Calculated properties

compound & case & method & remark & result \\
\hline
clean, distorted cubic TaN(100) surface & Sn atom (in C6H18N3Sn; bonded to 3 N, and to Ta of the surface) of reacted Sn(NMe2)4 (split into C6H18N3Sn (on Ta) and C2H6N (on Ta)), adsorbed at a surface density of 0.65 × 10¹⁴ per cm² & RPBE ΔSCF on r2SCAN+rVV10 geometries & not checked against measurements; the thin slab distorts; the surface is metastable, as it has a lower form; the slab is probably too thin, so it may be 0.4 eV off; other products may be lower & core-level Sn 3d5/2 binding-energy shift (relative to Sn bonded to 4 N in gaseous Sn(NMe2)4, after adding the adsorbate-free surface's work function) -1.72 eV \\
clean α-Al2O3(0001) & Sn atom (bonded to 3 Cl, and to 2 O of the surface) of intact adsorbed SnCl4, adsorbed at a surface density of 0.73 × 10¹⁴ per cm² & PBEsol ΔSCF on r2SCAN+rVV10 geometries & not checked against measurements; partly dissociated, with a bond stretched by over 18%; at best metastable, as a reacted form is lower; less sure, as electrons probably drifted into a level that the hole pulls down & Sn 3d5/2 core-level shift with respect to Sn bound to 4 Cl atoms in gaseous SnCl4 -2.32 eV \\
hydroxylated monoclinic HfO2(-111), with 2.3 terminal OH, 2.3 bridging OH and 2.3 H2O per nm² & Sn atom (in C6H18N3Sn; bonded to 3 N, and to 3 O of the surface) of the adsorbed product of the step O-H* + Sn(NMe2)4 → O-Sn(NMe2)3* + HNMe2, coverage 0.76 per nm² & PBEsol ΔSCF on r2SCAN+rVV10 geometries & not checked against measurements; the product may have lower forms & ΔEB(Sn 3d5/2) relative to Sn bonded to 4 N in gas-phase TDMASn -0.50 eV \\